DFT results

Compound  Method  Remark  Decadic logarithm of the forward rate coefficient in s⁻¹ at 200 °C  Decadic logarithm of the forward rate coefficient in s⁻¹ at 300 °C  Decadic logarithm of the forward rate coefficient in s⁻¹ at 400 °C  log10 of the reverse rate constant in s⁻¹ at 300 °C, per site at unit coverages  Common logarithm of the reaction probability per molecule striking the surface from the gas at 300 °C
the reaction CHCCCH* → CHCCC* + H* on Ru(10-15)  harmonic transition-state theory on rev-vdW-DF2  this method missed its lab check on barriers  6.5  7.8  8.7  5.9  0.0